Simulation summary

4H-SiC [P63mc], Ga on Si's site next to Mg on Si's site, 4H polytype, charge -1, spin 1, on the hexagonal site of Si and the quasi-cubic site of Si, about C1 symmetry, nucleus: Si with 4 C at 1.85 to 1.89 Å, 3.76 Å from the atom with the most spin; DD-PBE0 on HSE06 geometries (remark: the ground state is unsure); spin density integrated over the atom's Voronoi cell 0.004 electrons
amorphous indium gallium oxide with an atomic In:Ga ratio of 2:1, In atom (with a share of the trapped electrons; neighbours O at 2.24, 2.24, 2.27, 2.35 and 2.36 Å; nearest metal In at 2.97 Å; 2.15 Å from the defect) at an O vacancy (charge 0; the missing O was bonded to 4 In; nearest metals In at 1.6 Å, In at 2.2 Å, In at 2.2 Å, In at 2.6 Å and In at 3.6 Å); LAK on r2SCAN geometries (remark: such values missed their lab check, which had only other elements; a learned potential made the glass; the sign means little, as η is near 1); ¹¹⁵In nuclear quadrupole coupling constant (C_Q) -31 MHz; asymmetry ηQ of the quadrupole coupling tensor 0.77
atomic fluorine occupying a subsurface interstice of silicon/titanium-terminated TiSi(210), axes b < c < a, the most weakly bound atom of an adsorbed layer of 10.3 F atoms/nm² (10 per cell), with the others left on the surface, most stable site up to 2.15 Å deep; BEEF-vdW on rescaled rev-vdW-DF2 geometries (remark: the same calculation in rev-vdW-DF2 missed its lab check on pure metals; metastable, as a structure with a displaced host atom lies over 1 eV lower; reference state: metastable, as a structure with a displaced host atom lies lower); relative energy vs. surface F 2.40 eV
splitting of chemisorbed CH3N(CH3)CH2CHNCH3 into adsorbed CH3N(CH3)CH2CHNCH2 and a hydrogen adatom on Al-terminated NiAl(100); harmonic transition-state theory on optB88-vdW//rev-vdW-DF2 (remark: the same calculation in rev-vdW-DF2 missed its lab check on barriers); log10 of the rate constant of the forward reaction in s⁻¹ at 200 °C 7.1; log10 of the rate constant of the forward reaction in s⁻¹ at 300 °C 8.2; log10 of the rate constant of the forward reaction in s⁻¹ at 400 °C 8.9; lg(k_rev/s⁻¹) at 300 °C, site-normalised, unit coverages 6.1; log10 of the reactive uptake coefficient per gas-surface collision at T = 300 °C 0.0
an N vacancy near the interface of Si3N4 on GaN(1-100), 5.2 Å into the amorphous Si3N4 from interface 2, at a site bonded to 3 Si; HSE06 hybrid DFT (remark: one site in one model; shallow levels aren't counted; its rebonding leaves an atom further out short of a bond); q(EF = E_VBM), GaN 3 e; favored charge state under n-type-limit conditions, EF = EC of GaN 1 e
bare Co(0001) surface, surface Co atom (bonded to 9 Co, and to N of the adsorbate; 0.2 Å above the adsorbate-free surface's top heavy atom) beside intact adsorbed NH3, areal coverage of 1.19 per square nanometer; RPBE ΔSCF on r2SCAN+rVV10 geometries (remark: about the mean of a spin-split line); binding energy offset of the cobalt 2p3/2 photoemission peak from the substrate's own peak -0.10 eV
baddeleyite-type HfO2, C(O)–Nb(Hf) complex, charge -2, spin 1/2, on the O site with 4 Hf at a mean 2.20 Å, about C1 symmetry, nucleus: O with 3 Hf at 2.12 to 2.14 Å and 1 Nb at 2.36 Å, 2.36 Å from the atom with the most spin; r2SCAN on HSE06 geometries (remark: in a test radical the isotropic part was over 25% off the all-electron value); Fermi contact hyperfine coupling a_iso of ¹⁷O -7.65 MHz; ¹⁷O dipolar hyperfine coupling T (A∥ = a_iso + 2T) -2.05 MHz
superlattice of alternating rutile TiO2 and SiO2 layers in the (101) orientation, periodic 3/1 stack of cation planes, vanishing stress tensor, sp. gr. P21/c; r2SCAN+rVV10 (remark: not checked against measurements); ECN of Si 5.7; maximum displacement d_max of Si from its ideal site 0.00 Å; maximum displacement d_max of O from its ideal site 0.18 Å
Si0.5Ge0.5(100)-(2×1), with one H on each dimer atom, Si atom (in SiH3; bonded to 3 H, and to Si of the surface) of the adsorbed product of the step Si-H* + SiH3(NiPr2) → Si-SiH3* + HNiPr2, coverage 0.82 per nm²; r2SCAN+rVV10 (remark: one random arrangement of the alloy; the product may have lower forms); bond distance R(Si–H) 1.49 Å; bond distance r(Si–Si) to the surface 2.33 Å; vertical offset Δz from the highest non-H atom of the pre-adsorption surface 2.2 Å
clean silver (111) surface, ordered monolayer of the sulfonic acid C8H18O3S (R-SO3H → RSO3* + ½ H2, R = octyl); BEEF-vdW on rev-vdW-DF2 geometries (remark: not checked against measurements; a small difference, which magnifies errors); ΔE per added molecule (3.47 → 3.97 molecules/nm², ΔE < 0 favorable) -1.5 eV; ΔE per added molecule (3.97 → 4.63 molecules/nm², ΔE < 0 favorable) -0.4 eV
adsorbate-free bixbyite In2O3(111), etch step *OH + *OH → *O + H2O(g) (H2O forming from OH and a neighbouring OH; once the site has reacted with 2 HBr), supercell cross-section 1.78 nm²; rev-vdW-DF2//r2SCAN+rVV10 (remark: not checked against measurements; other bonds change too; the initial surface may have a lower form); reaction energy (to the separated products, at the best site found) 2.00 eV
amorphous gallium zinc oxide with an atomic Ga:Zn ratio of 1:5, O atom (neighbours Ga at 1.85 Å (which has 4 O), Zn at 1.94 Å (4 O), Zn at 1.99 Å (4 O); 2.36 Å from the defect) at an O vacancy (charge +2; the missing O was bonded to 1 Ga and 2 Zn; nearest metals Zn at 2.0 Å, Zn at 2.7 Å, Ga at 2.7 Å, Zn at 2.8 Å and Zn at 3.0 Å); LAK ΔSCF on r2SCAN geometries (remark: not checked against measurements; a learned potential made the glass; includes a lasting rearrangement of the glass; without the cell's charged background, about 0.2 eV higher per unit of positive charge); O 1s core-level binding energy shift relative to the O average in the defect-free film 0.08 eV
diamond cubic Si, point defect B(i), [defect] = 1×10²⁰ cm⁻³, q = -1, ignoring scattering from mobile carriers; HSE06 (partly with r2SCAN force constants) + T-matrix and Boltzmann transport (remark: the same calculation in r2SCAN missed its lab check on dopants that give free carriers; rough, as its electronic state depends on the k-points); phonon thermal conductivity at 300 K including only the defect's force-constant perturbation and not its mass 79.7 W/m-K
α-cristobalite SiO2(101) with a single-silanol density of 4.9 nm⁻², band of the O-H stretch of weakly hydrogen-bonded OH bonded to Si (3 modes per cell) at the reacting site after the step O-SiMe3* + Al2Me6 → O-Al2Me5* + SiMe4 (earlier: SiMe3(NMe2) binds at O-H and loses NMe2 as HNMe2), supercell cross-section 1.6 nm²; rev-vdW-DF2 (remark: such values missed their lab check in r2SCAN+rVV10; the product may have lower forms); intensity-weighted mean harmonic frequency 3589 cm⁻¹
bare Ir(111), ordered monolayer of the alkyne C12H5F17 (R-C≡CH → RCC* + ½ H2, R = 1H,1H,2H,2H-perfluorodecyl), 3.14 molecules per nm², 2 per cell; BEEF-vdW on rev-vdW-DF2 geometries (remark: this kind of calculation missed its lab check; such changes were mostly too negative); Φ_coated − Φ_uncoated -0.34 eV
amorphous 4:1:1 indium-gallium-zinc oxide, O atom (bonded to 2 In and 1 Zn; 3.60 Å from the defect) at interstitial H (charge -1; as H on metal; nearest metals Zn at 1.6 Å, In at 1.9 Å, Ga at 2.8 Å, In at 2.9 Å and Ga at 3.0 Å); r2SCAN meta-GGA (remark: not checked against measurements; a learned potential made the glass; usually not the lowest form at this charge; includes a lasting rearrangement of the glass; without the cell's charged background, about 0.2 eV higher per unit of positive charge; with the core hole its sign may differ); initial-state chemical shift of the O 1s binding energy from its mean in the defect-free film -0.08 eV; initial-state contribution to the O 1s binding energy shift, referenced to the same atom with no defect present 0.23 eV
H3O⁺-mediated Si–O bond hydrolysis in Si(OSiH3)F2–OSiH3 (SiO2 cluster model) in aqueous solution, 4 added explicit waters, c(etchant) = 1 mol/L, along the associative path; ωB97M-V/C-PCM//B3LYP-D4 (remark: this method missed its lab check; probably too high, as the hydronium must stay beside the bond); complexation free energy at 25 °C (reactant complex minus separated reactants) 35.7 kJ/mol; Gibbs energy of activation Δ‡G for TS1 measured from the isolated reactants (formation of the Si-O bond, 25 °C) 72.5 kJ/mol; relative Gibbs energy of intermediate 1 (adduct, 25 °C, separated reactants = 0) 67.0 kJ/mol; ΔG(separated reactants → TS2) at 25 °C with 2 H transfers in TS2 78.7 kJ/mol; relative Gibbs energy of the adduct INT2 (25 °C, separated reactants as zero) 67.6 kJ/mol; Gibbs free energy change from the isolated reactants to transition state 3 (silicon–oxygen bond scission) at 25 °C 70.1 kJ/mol
amorphous Ga2O3, Ga atom (with a share of the trapped electrons; neighbours O at 1.86, 1.88 and 2.12 Å; nearest metal Ga at 2.37 Å; 1.75 Å from the defect) at an O vacancy with one H 3.0 Å away (charge -1; as H on metal; the missing O was bonded to 3 Ga; the metals nearest to the vacant site are Ga at 1.0 Å, Ga at 1.8 Å, Ga at 2.5 Å, Ga at 3.0 Å and Ga at 3.2 Å); LAK ΔSCF on r2SCAN geometries (remark: not checked against measurements; a learned potential made the glass; metals trap two of the electrons; includes a lasting rearrangement of the glass; without the cell's charged background, about 0.2 eV higher per unit of positive charge); Ga 2p core-level binding energy shift relative to the Ga average in the defect-free film -0.36 eV
pristine Al(111), band of the Ru-C stretch of CH2 bonded to C and Ru (mixed with the skeletal bend at C bonded to three C and Ru; the lower in wavenumber of 2 such; one mode per cell) at the reacting site after the step Ru(dmbd)(CO)3 → Ru(dmbd)(CO)2* + CO* (dmbd = 2,3-dimethylbutadiene), supercell cross-section 1.1 nm²; rev-vdW-DF2 (remark: not checked against measurements; the product may have lower forms); infrared band strength per cell for out-of-plane polarisation 0.0 km/mol
gas-phase insertion ScCp2Cl + SiH2 → Sc(SiH2Cl)Cp2; ωB97X-D3(BJ); Sc–Cl bond distance (reacting bond, first reactant) 2.37 Å; MBO of the reacting Sc–Cl bond in reactant 1 1.00; Hirshfeld charge of Sc in the first reactant 0.44 e
wurtzite GaN, Ca(Ga)–Sn(Ga) complex, charge +1, spin 1/2, about C1 symmetry, nucleus: Ga with 4 N at 1.92 to 1.96 Å, 1.96 Å from the atom with the most spin; PBEsol on HSE06 geometries; ⁶⁹Ga quadrupolar coupling constant CQ 14.3 MHz; spin density integrated over the atom's Voronoi cell -0.002 electrons
cassiterite (SnO2), point defect Cr(Sn), charge 0, spin 1, about D2h symmetry, nucleus: Sn with 6 O at 2.05 to 2.08 Å, 3.16 Å from the atom with the most spin, mean of 2 alike; r2SCAN on HSE06 geometries (remark: the isotropic part lacks core polarization); ¹¹⁹Sn isotropic hyperfine parameter -245 MHz; anisotropic part (A∥ − a)/2 of the ¹¹⁹Sn hyperfine interaction -4.11 MHz
gallium vacancy near the interface of SiO2 with the (1-100) surface of GaN, GaN side of interface 2, d = 0.6 Å, NN = 3 N + 1 O; HISS (remark: one site in one model; shallow levels aren't counted; includes a wider rearrangement of the stack; the carrier is trapped on other atoms nearby); q(EF = E_VBM), GaN 3 e; favored charge state under n-type-limit conditions, EF = EC of GaN -3 e
rearranged bare β-Si3N4(0001) after hydrogen adsorption to a coverage of 4.0 nm⁻², reaction H(g) → H(surface), 1.50 nm^2 surface supercell; rev-vdW-DF2//r2SCAN+rVV10 (remark: not checked against measurements; its edge-sharing tetrahedra may be unusually reactive); average reaction energy from zero to this coverage -3.76 eV
RuAl [Pm-3m, no. 221], germanium diffusion via vacancies, from substitutional Ge on the Ru sublattice plus an Ru vacancy, the most stable pair having Ge on an Al site; RPBE on r2SCAN geometries (remark: the same calculation in r2SCAN missed its lab check; an upper bound); Ea for diffusion at constant cv 1.61 eV
Pca2₁ HfO2 with 6.25% Nd on cation sites, compensated by vacancies on 1.56% of O sites, film orientation (001), biaxial strain -2%, one Hf30Nd2O63 SQS, switching path: uniform, via Pbcm, oxygen through the cation planes; GGA-PBEsol (remark: not checked against measurements); energy barrier for polarization reversal 141.5 meV per formula unit; energy of the switched state relative to the initial state, with the dopant sites unchanged 3.8 meV per formula unit; ferroelectric polarization Ps along c, half of the total reversal 2P_s 66.0 μC/cm²
elementary step SiHCl3* → SiCl3* + H* on the Si termination of NiSi2(111) at 15.6 nm⁻² Ni precoverage, cell cross-section 1.15 nm^2; RPBE//rev-vdW-DF2 (remark: only an estimate, as no saddle converged; a reactant or product has no intact minimum); ETS − E(separately adsorbed products) 0.06 eV; transition-state energy relative to the gas-phase reactant -0.49 eV; change in apparent activation energy relative to the clean surface, both measured from the gas phase -1.39 eV
first transition state in the aqueous cleavage of the Ge-O bond of Ge(OH)3-OSiH3 (a cluster model of SiGe's oxide) by HF, no further explicit waters, etchant at 1 mol/L, associative path; at this point: Ge-F forms and H transfer; ωB97M-V/SMD//B3LYP-D4; Ge(central)–O(leaving) Wiberg index 0.75; IAO-derived charge of the germanium center 1.80 e; IAO atomic charge on the departing O atom -0.98 e; Ge-F Wiberg bond order (forming bond) 0.17
W(NtBu)2(NMe2)2 adsorbed on fluorinated rutile TiO2(110), with 5.2 terminal F and 5.2 bridging F per nm², coverage 0.65 per nm², intact; RPBE-D3//r2SCAN+rVV10 (remark: not checked against measurements; its spin isn't that in which it was relaxed; the gap nearly closes, so it's sensitive to the cell and method; depends on the slab's thickness; the surface is metastable, as it has a lower form); electronic adsorption energy ΔE_ads, exothermic negative -1.26 eV
amorphous indium zinc oxide with an atomic In:Zn ratio of 1:3, O atom (bonded to 5 Zn; 2.49 Å from the defect) at interstitial H (charge +1; as a hydroxyl; nearest metals Zn at 2.2 Å, Zn at 2.3 Å, Zn at 2.5 Å, Zn at 2.7 Å and Zn at 2.7 Å); r2SCAN meta-GGA (remark: such values missed their lab check; a learned potential made the glass); ¹⁷O quadrupole coupling constant (C_Q) -2.00 MHz; asymmetry ηQ of the quadrupole coupling tensor 0.65
bare Cu2O(111), etch step *Cu + *OH + HBr(g) → *Cu-Br + H2O(g) (HBr turning OH into H2O; once the site has reacted with 1 HBr), 1.24 nm² cell; rev-vdW-DF2//r2SCAN+rVV10 (remark: not checked against measurements; the surface is metastable, as it has a lower form); adsorption energy ΔE_ads of the unreacted species (more negative = more strongly bound) -0.79 eV; overall reaction energy (isolated reactants to isolated products) -1.32 eV; ΔE_rxn from isolated reactants to adsorbed products (before desorption) -1.94 eV; E_des of the gaseous product 0.62 eV
amorphous indium zinc oxide with an atomic In:Zn ratio of 5:1, mean spectrum of 8 random O atoms, quenched sample no. 2, free of defects, convolved with a 1 eV broadening function, energies calibrated on the observed peak of ZnO; LAK with a full core hole on r2SCAN geometries (remark: not checked against measurements; a learned potential made the glass); O K-edge XANES peak height (absolute cross section, peak 1 of 3) 0.91 Mb; O K-edge XAS peak cross-section (peak 2 of 3) 0.62 Mb; O K-edge absorption cross section at the 3rd of 3 peaks 0.62 Mb